{"compound": "α-Al2O3", "space_group": "R-3c", "system": "As on O's site, charge 0, spin 1/2, about C2 symmetry, nucleus: Al with 5 O at 1.78 to 2.18 Å, 2.28 Å from the atom with the most spin, mean of 2 alike", "method": "r2SCAN on HSE06 geometries", "remark": "the isotropic part lacks core polarization", "isotropic ²⁷Al HFCC [MHz]": 67.7, "²⁷Al anisotropic hyperfine constant b (A∥ = a + 2b) [MHz]": 6.58}
{"compound": "2H-aluminum nitride", "system": "nearest-neighbor C_N–H_i pair, charge -1, spin 1/2, about Cs symmetry, nucleus: Al with 3 N at 1.90 to 1.91 Å and 1 C at 1.91 Å, 2.31 Å from the atom with the most spin, mean of 2 alike", "method": "DD-PBE0 on HSE06 geometries", "remark": "this charge is never the stable one; the isotropic part lacks core polarization", "isotropic ²⁷Al HFCC [MHz]": 21.9, "²⁷Al anisotropic hyperfine constant b (A∥ = a + 2b) [MHz]": 2.54}